First-principles data

| crystal | space group | system | functional | remark | result |
|---|---|---|---|---|---|
| V2N | No. 162 | vacancy-mediated migration of palladium, substituting for V, as a complex with a vacant V site | r²SCAN | - | Bader atomic charge of palladium in the transition-state configuration -0.45 e; transition-state palladium magnetic moment 0.01 μ_B; relaxation volume ΔV_rel at the transition state 4.1 Å³; shortest Pd–N separation in the transition-state geometry 2.03 Å |
| 4H-SiC | - | complex of a magnesium substitutional on silicon and a titanium substitutional on silicon (Mg(Si)–Ti(Si)), on two quasi-cubic Si lattice sites, total spin moment 1 μB in the -1 charge state and 0 μB in the -2 charge state | DD-r2SCAN | - | (-/2-) charge transition level above the VBM 1.27 eV; (-/2-) charge transition level below the CBM 2.24 eV |
| polar orthorhombic (Pca21) Hf0.25Zr0.75O2 with Mg on 6.25% of the cation sites and compensating vacancies on 3.12% of the O sites | - | σ = 0, Zr23Hf7Mg2O62 SQS (one configuration), monodomain, direction 1 = longest axis, direction 3 = +P defined from the fluorite structure | r²SCAN | not checked against measurements | elastic modulus C11 333 GPa; elastic modulus C22 377 GPa; elastic modulus C33 386 GPa; elastic modulus C23 128 GPa; elastic modulus C13 100 GPa; elastic modulus C12 131 GPa |
| amorphous In-Ga-Zn oxide (In:Ga:Zn = 1:1:4) | - | O atom (bonded to 1 Ga and 2 Zn at 1.85 to 1.91 Å), defect-free, quenched sample 6 | r2SCAN with semicore states | such values missed their lab check; a learned potential made the glass | C_Q (e²qQ/h) of ¹⁷O 4.77 MHz |